Simulation summary

HSE06 hybrid DFT predicts that a carbon substitutional on oxygen in Ba2ScZrO6 (Fm-3m, cubic) (1 in 18) (remark: doubtful: it includes the strain energy of another functional's geometry) has a substitution energy of 0.9 eV.

r²SCAN+rVV10 gives neutral antisite cobalt on the palladium sublattice in CoPdO3 (R-3, rhombohedral) (40-atom cell, from the pure elements) (remark: doubtful: the cells may be in different spin or electronic states, so their differences needn't come from the stated change) a defect formation energy of -3.0 eV.

HLE17 predicts that the (1 1 0) facet of ZrTaIr2 (P4/mmm, tetragonal) (6.3 Å film) has a work function of 4.4 eV.

SCAN gives SiGeC2 (Cm) (remark: doubtful: it includes the strain energy of another functional's geometry) an energy of formation of 0.0 eV per atom.

WC gives Ba2ZnNSb (P21/m, monoclinic) a volume of 28 Å³ per atom.

r2SCAN meta-GGA predicts that the (1 0 0) facet of Y2Au2Pb (P42/mnm, tetragonal) (11.9 Å film) has a surface energy of 1.2 J/m².

RS-DDH predicts that InGa4N5 (Imm2, orthorhombic) has a calculated widest gap near the Fermi level of 2.280 eV and a calculated gap between filled and empty levels of 2.280 eV. When In0.20Ga0.80N (alloy, P63mc) is measured, the band gap is 2.4 eV (film, 298 K, n-type, corrected for Fermi energy using interpolated electron mass, resonant Raman scattering).

GGA-PBEsol predicts that Ba2SrRuO5 (Immm) has a net moment of 0.1 μB per atom.

PET-OMAD-S (machine-learned potential) predicts that a chlorine substitutional on sulfur in MoCS (Cmc21, orthorhombic) (1 in 12) has a substitution energy of 2.3 eV.

PET-OMat-S (machine-learned potential) predicts that the (0 0 1) facet of ScAg2Zn (Cmcm, orthorhombic) (9.2 Å film) has a surface energy of 1.0 J/m².

TASK predicts that IrB (iridium monoboride) (Cmcm, orthorhombic) has a density of states within about 0.2 eV of the Fermi level of 0.103 states/eV per atom.

HSE06 hybrid DFT predicts that GaAlP2 (R-3m, rhombohedral) has a lattice constant a of 3.855 Å, a lattice constant c of 38.84 Å, a density of 3.162 g/cm³, a mean distance to the nearest neighbour of 2.297 Å and a shortest distance between two atoms of 2.206 Å.

r²SCAN-L predicts that a neutral phosphorus-site vacancy in BaPdP (P213, cubic) (24-atom cell) has a density of states within about 0.4 eV of the Fermi level of 0.463 states/eV per atom.

r2SCAN meta-GGA predicts that the (0 0 1) facet of NiPt (I41/amd, tetragonal) (5.7 Å film) (remark: doubtful) has an orbital moment of the most magnetic element of 0.034 μB.

HSE06 hybrid DFT predicts that the (1 0 0) facet of Fe5Rh (C2/m, monoclinic) (4.3 Å film) has a calculated band gap of 0.0 eV.

HISS gives AgAl3P2Te2 (P-4m2) a hole mass (harmonic mean over directions) of 0.598 m_e.

EAM (force field) predicts that Co4PtNi (Pmm2, orthorhombic) has a shear modulus (Hill average) of 57.32 GPa, a Young's modulus (Hill average) of 155.8 GPa, a Poisson's ratio (Hill average) of 0.359, a longitudinal speed of sound in a polycrystal of 4.725 km/s, a transverse speed of sound in a polycrystal of 2.214 km/s and an elastic Debye temperature of 327.9 K.

HSE06 hybrid DFT gives a neutral Ni vacancy (site 1 of 4) in Ca3LaNi8 (R3m) (36-atom cell, from the pure elements) (remark: doubtful: it includes the strain energy of another functional's geometry) a defect formation energy of 1.3 eV.

PET-OMAD-S (machine-learned potential) predicts that Ag6SiGeTe8 (Pm, monoclinic) has a volume of 30 Å³ per atom.

r2SCAN meta-GGA gives the (10-10) facet of Mn2Ga2Sn (P-3m1, trigonal) (7.5 Å film) a density of states within about 0.2 eV of the Fermi level of 0.481 states/eV per atom, a spin polarisation near the Fermi level of -12.45 % and a largest spin moment on one atom of 3.931 μB.

GGA-PBEsol predicts that the (0 1 0) facet of Mn2Rh3Si (Cmmm, orthorhombic) (6.3 Å film) has a mean distance to the nearest neighbour of 2.504 Å, a distance between the film's outermost nuclei of 4.404 Å and a shortest distance between two atoms of 2.433 Å.

r2SCAN meta-GGA predicts that CaNi4B (P6/mmm, hexagonal) has a density of states within about 0.4 eV of the Fermi level of 0.899 states/eV per atom.

PET-OMat-S (machine-learned potential) gives neutral antisite phosphorus on the copper sublattice (site 2 of 2) in Y2Cu2P3 (P-1, triclinic) (28-atom cell, from the pure elements) a defect formation energy of 2.1 eV.

TM gives the (10-10) facet of YAuSi (P-62m, hexagonal) (18.0 Å film) a density of states within about 0.2 eV of the Fermi level of 0.287 states/eV per atom.